Computed values

| compound | functional | remark | bond dissociation energy D_0 [eV] |
|---|---|---|---|
| gas-phase dissociation TiMe3 → TiMe2 + CH3 | ωB97M-V//ωB97X-D3(BJ) | not checked against measurements | 2.72 |
| reaction ReI2(g) → ReI(g) + I(g) | r2SCAN-D4//ωB97X-D3(BJ) | not checked against measurements; a ground state's spin is unsure | 3.47 |